{"compound": "tetragonal Ho₉CSb₅O₄", "space_group": "P4/n, no. 85", "method": "r²SCAN", "⟨V_Bader⟩(Ho) [Å3]": 16.3, "⟨V_Bader⟩(C) [Å3]": 17.5, "⟨V_Bader⟩(Sb) [Å3]": 42.2, "⟨V_Bader⟩(O) [Å3]": 13.9}
{"compound": "monoclinic Rb₃NdAc₂S₆", "space_group": "C2/m, no. 12", "method": "r²SCAN+rVV10", "⟨V_Bader⟩(Rb) [Å3]": 28.8, "⟨V_Bader⟩(Nd) [Å3]": 19.7, "⟨V_Bader⟩(Ac) [Å3]": 25.1, "⟨V_Bader⟩(S) [Å3]": 36.6}